We ran HSE06 on r2SCAN geometries on a Zn atom (bonded to 5 O; 3.36 Å from the defect) at an O vacancy holding one H (charge +1; as H on metal; the missing O was bonded to 1 In, 2 Ga and 1 Zn; nearest metals Ga at 1.8 Å, Zn at 1.9 Å, In at 2.6 Å, Ga at 2.9 Å and Ga at 3.3 Å) in amorphous indium gallium zinc oxide with an atomic ratio of In:Ga:Zn = 1:3:6 (remark: such values missed their lab check; a learned potential made the glass; includes a lasting rearrangement of the glass) and found that its ⁶⁷Zn NQCC (C_Q) is 14.0 MHz. We ran LAK on r2SCAN geometries on a Zn atom (bonded to 4 O; to 5 O without the defect; 3.38 Å from the defect) at interstitial H (charge -1; as H on metal; nearest metals Zn at 1.6 Å, Zn at 1.8 Å, In at 2.2 Å, Zn at 2.6 Å and Zn at 3.4 Å) in amorphous In-Zn mixed oxide with a molar In-to-Zn ratio of 1:3 (remark: such values missed their lab check; a learned potential made the glass; usually not the lowest form at this charge; includes a lasting rearrangement of the glass) and found that its ⁶⁷Zn NQCC (C_Q) is -17.4 MHz. We ran r²SCAN on a Zn atom (bonded to 4 O; 2.60 Å from the defect) at an O vacancy holding one H (charge +1; as H on metal; the missing O was bonded to 3 In and 1 Zn; nearest metals In at 1.9 Å, In at 2.5 Å, Zn at 2.6 Å, In at 2.7 Å and In at 3.3 Å) in amorphous indium gallium zinc oxide with an atomic ratio of In:Ga:Zn = 2:1:1 (remark: such values missed their lab check; a learned potential made the glass; includes a lasting rearrangement of the glass) and found that its ⁶⁷Zn NQCC (C_Q) is -28.6 MHz and its EFG asymmetry parameter η is 0.74. When a Zn atom (bonded to 4 O; 2.36 Å from the defect) at interstitial H (charge -1; as a hydroxyl; nearest metals Zn at 2.4 Å, Zn at 2.4 Å, Ga at 3.1 Å, In at 3.4 Å and Ga at 3.4 Å) in amorphous indium gallium zinc oxide with an atomic ratio of In:Ga:Zn = 1:1:4 is calculated with LAK on r2SCAN geometries (remark: such values missed their lab check; a learned potential made the glass; metals trap two of the electrons, and in HSE06 such forms are almost never as stable as charge +1), the ⁶⁷Zn NQCC (C_Q) is 25.3 MHz. We ran LAK on r2SCAN geometries on a Zn atom (bonded to 4 O; to 5 O without the defect; 3.14 Å from the defect) at interstitial H (charge -1; as H on metal; nearest metals Zn at 1.6 Å, Zn at 2.0 Å, In at 2.7 Å, Ga at 2.8 Å and Zn at 3.1 Å) in amorphous InGaZnO4 generated with a cooling rate of 270 K/ps (remark: such values missed their lab check; a learned potential made the glass; usually not the lowest form at this charge; includes a lasting rearrangement of the glass) and found that its ⁶⁷Zn NQCC (C_Q) is -26.0 MHz. We ran HSE06 on r2SCAN geometries on a Zn atom (bonded to 4 O at 1.90 to 2.09 Å) in amorphous Ga-Zn oxide (Ga:Zn = 1:2) (defect-free, quenched sample 2) (remark: such values missed their lab check; a learned potential made the glass) and found that its ⁶⁷Zn NQCC (C_Q) is 22.9 MHz. We ran HSE06 on r2SCAN geometries on a Zn atom (neighbours O at 1.96, 1.99 and 2.02 Å; H at 1.70 Å; nearest metal Zn at 2.80 Å; 1.7 Å from the defect) at interstitial H (charge -1; as H on metal; nearest metals Zn at 1.7 Å, Zn at 1.8 Å, Zn at 2.6 Å, Zn at 3.3 Å and Zn at 3.3 Å) in amorphous Ga-Zn oxide (Ga:Zn = 1:5) (remark: such values missed their lab check; a learned potential made the glass; usually not the lowest form at this charge) and found that its ⁶⁷Zn NQCC (C_Q) is -10.2 MHz and its EFG asymmetry parameter η is 0.62. When a Zn atom (bonded to 4 O; 3.49 Å from the defect) at an O vacancy holding one H (charge +1; as H on metal; the missing O was bonded to 1 In, 1 Ga and 2 Zn; nearest metals Ga at 1.7 Å, Zn at 2.1 Å, In at 2.5 Å, Zn at 2.8 Å and Zn at 3.5 Å) in amorphous In-Ga-Zn oxide (In:Ga:Zn = 4:2:3) is calculated with LAK on r2SCAN geometries (remark: such values missed their lab check; a learned potential made the glass), the ⁶⁷Zn NQCC (C_Q) is 5.0 MHz.